Formula, Symmetry, Functional, Result, experimental value
tetragonal LuSF, "P4/nmm, #129", r²SCAN+rVV10, crystal density 8.26 g cm⁻³; energy relative to the most stable decomposition products -4 meV per atom; cohesive energy per atom 6.13 eV atom⁻¹, "LuSF (hexagonal β, P63/mmc): density = 6.73 g/cm³ (X-ray density)"
rhombohedral SnLi, "R-3m, #166", DFT (r2SCAN), crystal density 5.13 g cm⁻³; energy relative to the most stable decomposition products 24 meV per atom; cohesive energy per atom 2.72 eV atom⁻¹; density of states at the Fermi level 0.14 per eV per atom, -
monoclinic ThLaPN4, "P2_1/m, #11", r²SCAN+rVV10, crystal density 7.55 g cm⁻³; energy relative to the most stable decomposition products 22 meV per atom; cohesive energy per atom 6.33 eV atom⁻¹, -
monoclinic SnCaGeF6, "Cc, #9", DFT (PBE), crystal density 2.33 g cm⁻³; energy relative to the most stable decomposition products 21 meV per atom; cohesive energy per atom 4.50 eV atom⁻¹, -
half-Heusler NiScSb, -, DFT (PBE), crystal density 6.54 g cm⁻³; cohesive energy per atom 4.76 eV atom⁻¹, -
MnPdAs, F-43m, DFT (r2SCAN), crystal density 7.39 g cm⁻³; energy relative to the most stable decomposition products 52 meV per atom; cohesive energy per atom 3.80 eV atom⁻¹; density of states at the Fermi level 0.33 per eV per atom, -
monoclinic CrNaH4, "P2_1/c, #14", DFT (r2SCAN), crystal density 2.28 g cm⁻³; energy relative to the most stable decomposition products 42 meV per atom; cohesive energy per atom 2.42 eV atom⁻¹, -
CsLiPtSe3, P21/m, vdW-DF-cx, crystal density 6.23 g cm⁻³, -